When the (10-10) surface of intermetallic BaPt2In (P63/mmc) (12.0 Å film) is calculated with PBEsol, the computed band gap is 0.00 eV.
We ran HSE06 on the (100) surface of AgCuHgSiS4 (I-4) (8.3 Å film) and found that its computed band gap is 0.58 eV.